DFT results

Compound & Space group & Case & Method & Remark & Formation energy [eV] \\
\hline
Ga$_{4}$Al$_{4}$P$_{3}$As$_{5}$ & No. 6 & neutral vacancy on the aluminum sublattice (site 4 of 4), vs. pure elements, 32 atoms/cell & DFT (PBEsol) & doubtful & 4.32 \\
HfZrH$_{4}$ & No. 74 & neutral vacancy on the hydrogen sublattice (next to 6 H, 3 Hf and 1 Zr), vs. pure elements, 24 atoms/cell & DFT (PBEsol) & - & 0.92 \\
Pt8GeSi3 & P2/m & neutral Si vacancy (site 1 of 2), 24-atom cell, from the pure elements & DFT (PBEsol) & - & 3.01 \\
Zr$_{3}$CN$_{2}$ & No. 164 & neutral nitrogen on the carbon site, vs. pure elements, 24 atoms/cell & PET-OMat-S (machine-learned potential) & - & -1.68 \\